Computed values

hybrid DFT (HSE06) run on Ge4Se3S (P-1), lithium at the germanium position, ordered alloy, Wyckoff 2i, site coordination 1 S + 2 Se, d_avg = 2.53 Å finished: distance from the Li atom to its nearest neighbour, S (charge -1) = 2.39 Å, displacement of the Li atom from the lattice site (charge -1) = 0.26 Å